DFT results

compound, system, method, remark, result
reaction HBr + Ti(OH)3(NHTi(OH)3) → Ti(OH)3(NH2) + TiBr(OH)3 in aqueous solution, "in pure water, 1 M undissociated molecules, continuum solvation only", ωB97M-V/SMD//B3LYP-D4, checked against only a few measurements, Gibbs energy of reaction at 25 °C -111.7 kJ/mol; electronic energy of reaction -105.8 kJ/mol
the reaction IrF* → Ir* + F* on Ir(211) precovered with 16.4 B per nm², 1.09 nm² cell, optB88-vdW//rev-vdW-DF2, the same calculation in rev-vdW-DF2 missed its lab check on clean surfaces' barriers; the surface itself rearranges; an adsorbed state may be short-lived; the saddle has no imaginary mode on a rigid slab, reverse activation barrier from the separately adsorbed products 1.40 eV
a-SiO2 (4.1 OH/nm²), "reaction O-[C4H12NSi]* + HfCp(NMe2)3 → O-Hf(C5H5)(NMe2)2* + [C4H12NSi]NMe2 (HfCp(NMe2)3 = (cyclopentadienyl)tris(dimethylamido)hafnium) at a full inhibitor layer of bis(dimethylamino)dimethylsilane (bound by SiMe2(NMe2)2 + H* → SiC4H12N* + C2H7N; 2.1 per nm²), less one molecule per cell,, 1.45 nm² supercell, gas pressure 10 Pa", transition-state theory on r²SCAN+rVV10, not checked against measurements; one patch of a glass that a learned potential made; the reference layer relaxed to a lower form; the slab has a lower form; with estimated vibrations, log10 of the prefactor of the reaction from the adsorbed state in s⁻¹ (250 °C) 12.3; log10 of the rate constant of the reaction from the adsorbed state in s⁻¹ (250 °C) -8.1
"freestanding ZrO2 membrane with (110) faces and 8 cation layers, derived from the tetragonal P42/nmc polymorph", "indices based on a 3.6 × 3.6 × 5.2 Å unit cell, F substituted for 2 O per 26 Å² on each face, 2 F per O removed", r²SCAN+rVV10, not checked against measurements; it may have no barrier to the lower form; only metastable, surface stress along the cell's 5.08 Å edge (positive if tensile) -0.36 N/m; surface stress perpendicular to the cell's 5.08 Å edge (positive if tensile) -3.92 N/m; magnitude of the shear surface stress along the cell's 5.08 Å edge 0.01 N/m
CF3COOH on the 2×1 reconstructed Si(100) surface terminated by one Cl per dimer atom, "coverage 0.85 per nm², reacted: 1 of its O on 1 Si, 1 of its C on 1 Si, inserted into a surface bond, and in the surface 1 Si-Si bond opened", RPBE-D3//r²SCAN+rVV10, not checked against measurements; other products may be lower, reactive adsorption energy from the gas (negative if exothermic) 0.47 eV
Zr2Al2O7 (amorphous), "reaction Zr-O + H2O → Zr-OH + H-O of one molecule with one Zr-O bond, attack on the Zr of an ZrO7 unit at one 2.23 Å bond chosen for a low saddle point, leaving O shared by 3 Zr at 87° and 146° to that bond", r²SCAN on r²SCAN+rVV10 geometries, the same calculation in r2SCAN+rVV10 missed its lab check on reaction energies; a learned potential made the glass; other bonds change too; the search is unsure in glasses with a metal; the molecule falls apart with no barrier, "reaction energy (from the free gas and the empty glass, negative if favourable) -0.70 eV"
an adlayer of SiH3 on Sc/Si-terminated ScSi(010) (axes c < a < b), 1.16 nm² cell, r²SCAN+rVV10//rev-vdW-DF2, not checked against measurements, "mean formation energy per adsorbate (6.0 per nm², against SiH4(g) and H2(g)) -0.70 eV; mean formation energy per adsorbate (6.9 per nm², against SiH4(g) and H2(g)) -0.55 eV; mean formation energy per adsorbate (7.7 per nm², against SiH4(g) and H2(g)) -0.47 eV"
gas-phase reaction P(OMe)3 → PH(OMe)2 + HCHO, -, ωB97M-V//PBE0-D3(BJ), not checked against measurements, reaction enthalpy at 298 K 161.3 kJ/mol; Gibbs energy of reaction at 298 K and 1 bar 114 kJ/mol; Gibbs energy of reaction at 500 K and 1 bar 81 kJ/mol; Gibbs energy of reaction at 700 K and 1 bar 48 kJ/mol